DD-PBE0 on HSE06 geometries predicts that the (Vac_Si + Al_Si) complex in Si-I (charge -1, spin 1, about D3d symmetry, nucleus: Si with 3 Si at 2.35 to 2.41 Å and 1 Al at 2.76 Å, with the most spin, mean of 6 alike) (remark: the ground state is unsure; the isotropic part lacks core polarization) has a ²⁹Si isotropic hf coupling (Axx + Ayy + Azz)/3 of -76.9 MHz and an anisotropic HF interaction constant b for ²⁹Si (defined by A∥ = a + 2b) of -9.28 MHz.